Calculated properties

At the SevenNet-0 (machine-learned potential) level, O7Sn2Sr3 in Cmcm, #63 shows a ΔH_f of -2.36 eV per atom.
At the HSE06 level, Ca2Al2SiGeO8F2 in C2 shows a ΔH_f of -3.05 eV per atom.
At the PET-OMat-S (machine-learned potential) level, NbRhTaTi in P4mm, #99 shows a ΔH_f of -0.35 eV per atom.
According to HSE06, HfMoO4 in I41/amd has a ΔH_f of -2.68 eV per atom.
At the r2SCAN+rVV10 level, OSe4Te in C2, #5 shows a ΔH_f of -0.05 eV per atom.
At the r2SCAN level, MnPbSn in Ima2, #46 (remark: doubtful: it includes the strain energy of another functional's geometry) shows a ΔH_f of 0.14 eV per atom.
According to SevenNet-l3i5 (machine-learned potential), artroeite (AlF3H2O2Pb) has a ΔH_f of -2.27 eV per atom.
At the HSE06 level, HfSiTi in P-62m, #189 (remark: doubtful: it includes the strain energy of another functional's geometry) shows a ΔH_f of -0.83 eV per atom.